Computed values

| formula | space group | system | theory | remark | result |
|---|---|---|---|---|---|
| AgSn<sub>2</sub>Te<sub>3</sub> | Immm, No. 71 | uniaxial strain ε = +3% along [010] | DFT (PBEsol) | - | lowest optical phonon frequency at Γ (imaginary shown as negative) -28.84 cm^-1 |
| La<sub>2</sub>CuSi | Fm-3m, No. 225 | - | MACE-MPA-0 (machine-learned potential) | without LO-TO splitting | maximum zone-center phonon frequency (no LO-TO splitting) 180 cm^-1 |